With ωB97M-V/SMD//B3LYP-D4 with no outer waters, we obtain for aqueous-phase [Ru(C<sub>7</sub>H<sub>5</sub>O<sub>2</sub>)(H<sub>2</sub>O)<sub>5</sub>]2+ (octahedral, doublet, ligand bound by 1 carboxyl O; ligand, in any protonation state: benzoate) an intrinsic atomic orbital (IAO) charge of the Ru atom of 1.42 e, an intrinsic atomic orbital charge on the benzoate ligand of -0.50 e, an average intrinsic atomic orbital (IAO) charge per coordinated water molecule of 0.22 e, a net atomic charge of the most positive H from IAO population analysis of 0.456 e and an electron spin population at the ruthenium centre of 0.91. Calculations on [Ru(NH<sub>2</sub>OH)<sub>2</sub>(H<sub>2</sub>O)<sub>4</sub>]3+ in water (octahedral, doublet, ligand bound by 1 O on N and 1 amine N, protonated at O on N and amine N; ligand, in any protonation state: hydroxylamine) with ωB97M-V/SMD//B3LYP-D4 with no outer waters yield an intrinsic atomic orbital (IAO) charge of the Ru atom of 1.34 e, an average charge of one NH<sub>2</sub>OH ligand from intrinsic atomic orbital analysis of 0.39 e, an average intrinsic atomic orbital (IAO) charge per coordinated water molecule of 0.22 e, a net atomic charge of the most positive H from IAO population analysis of 0.453 e and an electron spin population at the ruthenium centre of 0.89. Calculations on aqueous [Ru(C2H6NO)(H2O)4]²⁺ (octahedral, doublet, ligand bound by 1 alcohol O and 1 amine N; ligand, in any protonation state: ethanolamine) with ωB97M-V/SMD//B3LYP-D4 with no outer waters yield an intrinsic atomic orbital (IAO) charge of the Ru atom of 1.27 e, an intrinsic atomic orbital charge on the ethanolamine ligand of -0.08 e, an average intrinsic atomic orbital (IAO) charge per coordinated water molecule of 0.20 e, a net atomic charge of the most positive H from IAO population analysis of 0.449 e and an electron spin population at the ruthenium centre of 0.83. Calculations on [RuO<sub>4</sub>]⁻ in aqueous solution (tetrahedral, doublet) with ωB97M-V/SMD//B3LYP-D4 with no outer waters yield an intrinsic atomic orbital (IAO) charge of the Ru atom of 1.95 e, an IAO atomic charge averaged over the oxo O atoms of -0.74 e and an electron spin population at the ruthenium centre of 0.53. With ωB97M-V/SMD//B3LYP-D4 with no outer waters, we obtain for [Ru(NO<sub>3</sub>)(H<sub>2</sub>O)<sub>5</sub>]+ (solvent: water) (octahedral, singlet, ligand bound by 1 O; ligand, in any protonation state: nitrate) an intrinsic atomic orbital (IAO) charge of the Ru atom of 0.93 e, an IAO charge on the NO<sub>3</sub> ligand of -0.76 e, an average intrinsic atomic orbital (IAO) charge per coordinated water molecule of 0.17 e and a net atomic charge of the most positive H from IAO population analysis of 0.436 e. With ωB97M-V/SMD//B3LYP-D4 with no outer waters, we obtain for aqueous-phase [Ru(NH<sub>3</sub>)<sub>5</sub>(H<sub>2</sub>O)]2+ (octahedral, S = 0) an intrinsic atomic orbital (IAO) charge of the Ru atom of 0.74 e, a mean IAO charge per ammine ligand of 0.22 e, a net IAO charge on the coordinated water molecule of 0.14 e and a net atomic charge of the most positive H from IAO population analysis of 0.427 e. With ωB97M-V/SMD//B3LYP-D4 with no outer waters, we obtain for [RuF5(H2O)]⁻ dissolved in water (octahedral, S = 1) an intrinsic atomic orbital (IAO) charge of the Ru atom of 1.91 e, a mean IAO charge of the coordinated fluorine atoms of -0.62 e, a net IAO charge on the coordinated water molecule of 0.22 e, a net atomic charge of the most positive H from IAO population analysis of 0.452 e and an electron spin population at the ruthenium centre of 1.68. Calculations on [Ru(OH)<sub>4</sub>(H<sub>2</sub>O)<sub>2</sub>]⁻ in aqueous solution (octahedral coordination, spin doublet) with ωB97M-V/SMD//B3LYP-D4 with no outer waters yield an intrinsic atomic orbital (IAO) charge of the Ru atom of 1.29 e, an average intrinsic atomic orbital (IAO) charge per OH ligand of -0.64 e, an average intrinsic atomic orbital (IAO) charge per coordinated water molecule of 0.13 e, a net atomic charge of the most positive H from IAO population analysis of 0.429 e and an electron spin population at the ruthenium centre of 0.87. With ωB97M-V/SMD//B3LYP-D4 with no outer waters, we obtain for the aqueous [Ru(C<sub>2</sub>O<sub>4</sub>)(OH)(H<sub>2</sub>O)<sub>3</sub>] complex (octahedral, doublet, ligand bound by 2 carboxyl O; ligand, in any protonation state: oxalate) an intrinsic atomic orbital (IAO) charge of the Ru atom of 1.33 e, an intrinsic atomic orbital charge on the oxalate ligand of -1.39 e, a hydroxo ligand charge q(OH) from IAO population analysis of -0.49 e, an average intrinsic atomic orbital (IAO) charge per coordinated water molecule of 0.18 e, a net atomic charge of the most positive H from IAO population analysis of 0.445 e and an electron spin population at the ruthenium centre of 0.87. With ωB97M-V/SMD//B3LYP-D4 with no outer waters, we obtain for aqueous [Ru(C7H3NO4)(H2O)3]⁺ (distorted octahedral, doublet, ligand bound by 2 carboxyl O and 1 ring N; ligand, in any protonation state: dipicolinate) an intrinsic atomic orbital (IAO) charge of the Ru atom of 1.35 e, an intrinsic atomic orbital charge on the dipicolinate ligand of -0.98 e, an average intrinsic atomic orbital (IAO) charge per coordinated water molecule of 0.21 e, a net atomic charge of the most positive H from IAO population analysis of 0.452 e and an electron spin population at the ruthenium centre of 0.88. With ωB97M-V/SMD//B3LYP-D4 with no outer waters, we obtain for the aqueous [RuO(OH)<sub>4</sub>] complex (spin singlet, distorted square-pyramidal coordination) an intrinsic atomic orbital (IAO) charge of the Ru atom of 1.88 e, an average intrinsic atomic orbital (IAO) charge per OH ligand of -0.37 e, a partial charge of the oxo oxygen in the intrinsic atomic orbital basis of -0.41 e and a net atomic charge of the most positive H from IAO population analysis of 0.408 e. Calculations on [Ru(C<sub>2</sub>H<sub>6</sub>O<sub>2</sub>)(H<sub>2</sub>O)<sub>4</sub>]3+ in water (octahedral, doublet, ligand bound by 2 alcohol OH, protonated at coordinated alcohol O ×2; ligand, in any protonation state: ethylene glycol) with ωB97M-V/SMD//B3LYP-D4 with no outer waters yield an intrinsic atomic orbital (IAO) charge of the Ru atom of 1.44 e, an intrinsic atomic orbital charge on the ethylene glycol ligand of 0.53 e, an average intrinsic atomic orbital (IAO) charge per coordinated water molecule of 0.26 e, a net atomic charge of the most positive H from IAO population analysis of 0.460 e and an electron spin population at the ruthenium centre of 0.92.